First-principles data

Formula; Case; Method; Remark; ΔE relative to the polar phase [meV per 5-atom cell]
an α-In2Se3-type monolayer of AlInS2Se (S-Al-Se-In-S from the bottom); the polar form is the one with its fourfold metal below, in a form with sixfold metals and the middle anion off-centre, on the polar form's lattice; LDA; not checked against measurements; -71.65